First-principles data

A sheet of ZrMoTe4 in Cm (2 layers) was studied in LDA, where its work function equals 5.41 eV.

An As-for-N substitution (site 4 of 6) in MoSrN3 in P1 (1 in 18) was studied in r2SCAN, where its lattice constant a equals 3.683 Å, its lattice constant b equals 6.438 Å, its lattice constant c equals 6.802 Å, its mean distance from the doped site to its nearest neighbour equals 2.272 Å and its change in volume per atom equals 4.455 %.

A neutral W-on-Nb antisite (site 2 of 5) in Nb14WZn in P4/mmm (32-atom cell, from the pure elements) was studied in PET-MAD-S 1.6 (machine-learned potential), where its defect formation energy equals 0.06 eV.

Within HSE06, the AgScSe2(10-10) surface in P-3m1 (13.4 Å film) is found to have an ionization energy of 5.97 eV.